Calculated properties

Task: estimate the MS-B86bl result for the Cl(Se) defect in uranium oxide selenide (space group P4/nmm, #129) (25% Cl) (remark: doubtful).
Answer: density of states within about 0.4 eV of the Fermi level 1.150 states/eV per atom and spin polarisation near the Fermi level 97.62 %

Q: What does HSE03 give for the Au(Si) defect (10-fold site) in pentatantalum trisilicide (space group Fmmm, #69) (1 in 12)?
A: The density of states within about 0.4 eV of the Fermi level is 0.257 states/eV per atom.

Q: What does DFT (r2SCAN) give for In1 Sc6 Zn1 (space group P4/mmm, #123)?
A: The density of states within about 0.4 eV of the Fermi level is 1.321 states/eV per atom.

Task: estimate the HISS result for S2 Sc3 (space group R-3m, #166).
Answer: density of states within about 0.4 eV of the Fermi level 0.555 states/eV per atom